DFT results

Within DFT (PBEsol), FeSi-type RuSi in P213, no. 198 (+3% [111] uniaxial strain, lateral dimensions fixed) is found to have an energy relative to the unstrained cell of 13.52 meV/atom and a uniaxial stress, positive in tension of 11.35 GPa.

ScZnInO4 in R3m (-1.6% uniaxial strain along [11-20]) was studied in DFT (PBEsol), where its lattice constant c equals 26.46 Å, its density equals 5.495 g/cm³, its mean distance to the nearest neighbour equals 2.021 Å, its shortest distance from In to its first shell of neighbours equals 2.193 Å, its longest distance from In to its first shell of neighbours equals 2.250 Å and its mean transverse strain equals 0.597 %.

ZrTaSnSe6 in P3m1 was studied in DFT (LDA), where its density of states within about 0.2 eV of the Fermi level equals 0.306 states/eV per atom.

LiSbS2 in R-3m, no. 166 was studied in DFT (PBE), where its formation energy equals -0.67 eV/atom.

Within WC, orthorhombic InS is found to have a lowest optical phonon at the zone centre (negative if imaginary) of 37.64 cm⁻¹.

Within EAM (force field), Fe5Co4Pt2Ni3 in P4mm, no. 99 (+3% [001] uniaxial strain, lateral dimensions fixed) is found to have an energy relative to the unstrained cell of 7.015 meV/atom and a uniaxial stress, positive in tension of 6.369 GPa.

HgZnS2 in P63mc (+4.5% shear strain between [1-100] and [0001]) was studied in DFT (r2SCAN), where its mean electron effective mass equals 0.10 m_e.

Au2AsPO8 in C2, no. 5 was studied in SevenNet-l3i5 (machine-learned potential), where its lowest optical phonon at the zone centre (negative if imaginary) equals 78.62 cm⁻¹.